compound	space group	method	remark	E_f [eV per atom]
tetragonal TiMoPt₄Ag₂	P4̄m2	LDA	doubtful: it includes the strain energy of another functional's geometry	-0.1
rhombohedral Rh₂CoPtAl₄	R3̄m	PET-OMat-S (machine-learned potential)	-	-0.9
Na2WBr6	Fm-3m	SCAN	doubtful: it includes the strain energy of another functional's geometry	-1.0
rhombohedral CsRb₂Au₃Sb₂	R3̄m	OFR2	doubtful: it includes the strain energy of another functional's geometry	-0.5
orthorhombic CrPt₂	Immm	LDA	not the ground state; doubtful: it includes the strain energy of another functional's geometry	-0.2
rhombohedral PbSiC₃	R3m	rev-vdW-DF2	-	1.1
Li2PtCl6	Fm-3m	HSE	-	-1.0
tetragonal W₄Ru₃Co	I4/mmm	GGA-PBEsol	-	0.1
rhombohedral Rb₂KCu₃Bi₂	R3̄m	r²SCAN	-	-0.1
tetragonal Rb₂PbBr₂I₂	I4/mmm	r²SCAN	-	-1.6
K3SeO4F	I4/mcm	SevenNet-0 (machine-learned potential)	-	-1.7
trigonal BaMoAsO₆	P3̄1c	GGA-PBEsol	doubtful	-2.1